{"compound": "BaSrTiSnO6", "space_group": "#216", "method": "DFT-PBEsol", "remark": "doubtful: the cell and its end members may not have kept one structure", "energy relative to the composition-weighted average of Ba2TiSnO6 and Sr2TiSnO6 in their Fm-3m forms [meV per atom]": 5.177}